LDA gives ZrTiN$_{2}$ (space group P$\bar{6}$m2, no. 187) a density of states within about 0.2 eV of the Fermi level of 0.266 states/eV per atom and a mean Fermi velocity of 4.371 10⁵ m/s.
BEEF-vdW predicts that Ga3C (space group R-3m) (on the lattice of Al3C) has a density of states within about 0.2 eV of the Fermi level of 0.323 states/eV per atom and a mean Fermi velocity of 8.727 10⁵ m/s.